Calculated properties

Task: estimate the DFT-r2SCAN result for LiHg (Fd-3m, cubic).
Answer: magnetization M 0.00 μB per atom

Q: What does DFT-r2SCAN give for LuCoB4 (Cmmm, orthorhombic)?
A: The magnetization M is 0.00 μB per atom.